First-principles data

Task: estimate the HSE06 hybrid DFT result for LiBiO₂ in P4mm, no. 99.
Answer: calculated band-gap energy 2.26 eV